GGA-PBEsol predicts that a silver substitutional (Ag_Co) in face-centered cubic Co has a solute local moment of 0.1 μ_B and a change in total magnetic moment due to the defect of -2.0 μ_B.